Crystal & Space group & Theory & Remark & ΔE$_{f}$ [eV per atom] \\
\hline
Y$_{2}$Ga$_{2}$Se & #166 & r2SCAN-L & doubtful: it includes the strain energy of another functional's geometry & -1.3 \\
Ba$_{3}$Sr$_{5}$S$_{8}$ & #38 & r2SCAN meta-GGA & - & -2.3 \\
Y$_{4}$RhAl & #216 & SCAN+rVV10 & doubtful: it includes the strain energy of another functional's geometry & -0.6 \\
chalcopyrite MgSnAs2 & I-42d & r2SCAN meta-GGA & - & -0.4 \\
Rb$_{2}$Ag$_{2}$HfTe$_{4}$ & #21 & r2SCAN meta-GGA & - & -0.9 \\
Y$_{3}$NiAl$_{3}$Ge$_{2}$ & #189 & PET-OMat-S (machine-learned potential) & - & -0.8 \\
AgZn$_{2}$AlS$_{4}$ & #121 & DFT (PBEsol) & - & -0.8 \\
Au$_{6}$In$_{2}$Sn & #12 & DFT-LDA & - & -0.1 \\
Nb2Pd & I4/mcm & DFT (PBEsol) & - & -0.1 \\
BaSrFe2Rh2P4 & C222 & HSE06 hybrid DFT & - & -0.7 \\
Rb2AgCl7 & C2/m & r2SCAN meta-GGA & - & -1.1 \\
AgGe2As3 & Cc & r2SCAN+D3(BJ)-ATM+SOC & doubtful: it includes the strain energy of another functional's geometry & 0.0 \\
Ca$_{5}$LaN$_{4}$ & #12 & DFT-LDA & - & -1.1 \\
AlB2-type TbB$_{2}$ & - & MACE-MPA-0 (machine-learned potential) & - & -0.5 \\
TlHfSe$_{2}$Cl & #11 & r2SCAN+rVV10 & - & -1.4 \\
TiRu6Al5 & Cmmm & PET-MAD-S 1.6 (machine-learned potential) & - & -0.8 \\
Mg2CdY3PtCu2 & Amm2 & DFT-LDA & doubtful: it includes the strain energy of another functional's geometry & -0.4 \\
Mg$_{3}$Y$_{2}$Lu$_{2}$Co$_{2}$ & #10 & PET-OMat-S (machine-learned potential) & - & -0.2 \\
MgLaIrSi$_{2}$ & #119 & r2SCAN meta-GGA & - & -0.8 \\
Zn6S5Te & C2 & r2SCAN+D3(BJ)-ATM & - & -0.9 \\
Pt5NiGe4 & Amm2 & r2SCAN meta-GGA & - & -0.4 \\
Ti$_{2}$Pd$_{2}$Sn & #166 & DFT (PBEsol) & - & -0.6 \\
Fe$_{2}$GeSi & #123 & DFT-LDA & doubtful: it includes the strain energy of another functional's geometry & -0.3 \\
Ti$_{2}$C & #62 & r2SCAN meta-GGA & - & -0.8 \\
KScTi$_{2}$O$_{6}$ & #15 & MACE-MPA-0 (machine-learned potential) & - & -3.1 \\
V$_{8}$Ga$_{4}$B$_{3}$C & #160 & MS-B86bl & doubtful: it includes the strain energy of another functional's geometry & -0.4 \\
Ag$_{2}$AsSe$_{3}$ & #44 & r2SCAN meta-GGA & - & -0.1 \\
Mn$_{2}$Fe$_{4}$CoNi$_{5}$ & #25 & PET-OMat-S (machine-learned potential) & - & 0.0 \\
UCuGa & #194 & DFT (PBEsol) & - & -0.1 \\
V$_{5}$S$_{4}$ & #87 & DFT (PBEsol) & - & -1.0 \\
PtAlIn$_{3}$Ga & #24 & DFT (PBEsol) & - & -0.3 \\
RhAl$_{3}$ & #62 & DFT (PBEsol) & - & -0.6 \\